Computed values

rhombohedral magnesium sulfide (MgS) in No. 160, electron carriers by r2SCAN + SOC -> thermoelectric power at 600 K and a carrier density of 1e+18 cm⁻³ -420 μV/K, thermoelectric power at 600 K and a carrier density of 1e+19 cm⁻³ -228 μV/K, thermoelectric power at 600 K and a carrier density of 1e+20 cm⁻³ -79 μV/K
Ba2CaWN4 in Fddd, holes by HSE06 + SOC -> thermoelectric power at 600 K and a carrier density of 1e+18 cm⁻³ 678 μV/K, thermoelectric power at 600 K and a carrier density of 1e+19 cm⁻³ 480 μV/K, thermoelectric power at 600 K and a carrier density of 1e+20 cm⁻³ 284 μV/K, thermoelectric power at 600 K and a carrier density of 1e+21 cm⁻³ 100 μV/K
rhombohedral cadmium sulfide (CdS) in No. 160, positive charge carriers (holes) by r2SCAN + SOC -> thermoelectric power at 600 K and a carrier density of 1e+18 cm⁻³ 677 μV/K, thermoelectric power at 600 K and a carrier density of 1e+19 cm⁻³ 479 μV/K, thermoelectric power at 600 K and a carrier density of 1e+20 cm⁻³ 285 μV/K, thermoelectric power at 600 K and a carrier density of 1e+21 cm⁻³ 118 μV/K
cubic strontium oxide (SrO) in No. 221, electron carriers by r2SCAN + SOC -> thermoelectric power at 600 K and a carrier density of 1e+18 cm⁻³ -600 μV/K, thermoelectric power at 600 K and a carrier density of 1e+19 cm⁻³ -402 μV/K, thermoelectric power at 600 K and a carrier density of 1e+20 cm⁻³ -211 μV/K, thermoelectric power at 600 K and a carrier density of 1e+21 cm⁻³ -68 μV/K